Simulation summary

Al1 B2 Fe1 O6 (R-3) was studied in DFT-r2SCAN (remark: not the ground state; doubtful), where its harmonic average of the effective mass of holes over crystal directions equals 2.301 mₑ.